Computed values

Si, nearest-neighbor Zn_Si–Zn_Si pair, charge 0, spin 1, about D3d symmetry, nucleus: Si with 4 Si at 2.35 to 2.36 Å, 3.8 Å from the atom with the most spin, mean of 12 alike / r2SCAN on HSE06 geometries (remark: the ground state is unsure; probably depends on the cell's size; the isotropic part lacks core polarization) / ²⁹Si isotropic hyperfine coupling constant: -3.22 MHz / A_dip(²⁹Si) (A∥ = A_iso + 2A_dip): -1.36 MHz